DFT-r2SCAN predicts that NdBi2O4Cl (P4/mmm) has a lattice thermal conductivity along a at 300 K by the Boltzmann equation in r2SCAN of 8.00 W/(m K), a lattice thermal conductivity along b at 300 K by the Boltzmann equation in r2SCAN of 8.00 W/(m K), a lattice thermal conductivity along c at 300 K by the Boltzmann equation in r2SCAN of 1.10 W/(m K), a free path beyond which half of the heat is carried at 300 K by the Boltzmann equation in r2SCAN of 23.2 nm, a mean lattice thermal conductivity with one isotope of each element at 300 K by the Boltzmann equation in r2SCAN of 5.73 W/(m K) and a share of the heat-carrying phonons' scattering that is by four-phonon collisions in r2SCAN at 300 K of 11.7 %.

DFT-r2SCAN gives Ba3Lu2O6 (I4/mmm) a volume of 18.0 Å³ per atom.

DFT-r2SCAN gives SrCa2Mg (P4mm) a formation energy of -0.02 eV per atom.

r²SCAN+rVV10 gives CaLa2Se4 (Fd-3m) a shear modulus of 11 GPa and a Young's modulus of 29 GPa.

r²SCAN+rVV10 gives 1T-MoS2 a shear modulus of 38 GPa and a Young's modulus of 92 GPa. Experiment gives MoS2 (phase not stated) a Young's modulus of 270 GPa (ultrathin 2D layer).

DFT-r2SCAN gives the (10-1) face of Li2Zn3Ti6O16 (P21) an ionization potential of 7.20 eV.

r²SCAN+U predicts that Mg2NiO3 (C2/m) has a mean linear thermal expansion at 300 K in the full quasi-harmonic approximation by r2SCAN+U of 10.8 10⁻⁶/K and a share of the positive part of the expansion at 300 K that modes with a negative Grüneisen parameter cancel, by r2SCAN+U of 0.00 %.

MPB, on r²SCAN predicts that AcAgSe2 (P21/c) (gap: own, wavelength: 1310, height: 262) has a least pitch of two waveguides at 1310 nm of 1106 nm.

HSE06 with spin-orbit coupling where it matters, over all directions gives Zn2GeS4 (I-4) a mean electron effective mass of 0.28 electron masses.

r²SCAN+rVV10 predicts that Ba2Si5N8 (Pmn21) has a net magnetic moment of 0.00 μB per atom.

r²SCAN with independent particles and HSE06's gap, at long wavelengths gives YZr4O9 (P1) a long-wave birefringence by independent particles of 0.550 and a long-wave refractive index by independent particles of 2.51.

DFT-r2SCAN gives Mg2PdIn2 (I4/mmm) a volume of 20.6 Å³ per atom.